DFT results

| Formula | Case | Theory | Remark | Thermodynamically stable charge state with the Fermi level at the Si valence band maximum [e] | Stable charge state with the Fermi level at the conduction band minimum of Si [e] |
|---|---|---|---|---|---|
| interstitial O near the interface of HfO2/SiO2 on Si(110) | 0.9 Å into the amorphous SiO2 from interface 3, the second interface of SiO2 with HfO2, bonded to 1 Hf + 1 O + 1 Si at charge 0, bonded to 1 Hf + 1 Si at charge -2 | HISS | one site in one model; shallow levels aren't counted; includes a wider rearrangement of the stack | 0.00 | -2 |
| Si3≡Si• center with its central Si replaced by B near the interface between HfO2 and Si(001) | 0.7 Å deep in Si, interface 2, bottom Si(001)/HfO2 interface | TASK | one site in one model; shallow levels aren't counted | 0.00 | -1 |